First-principles data

Within GGA-PBEsol, fergusonite LaNbO4 (C2/c, #15) is found to have a ΔHf of -3.2 eV/atom. Within GGA-PBEsol, HfMoN2 (P-6m2, #187) is found to have a ΔHf of -1.1 eV/atom.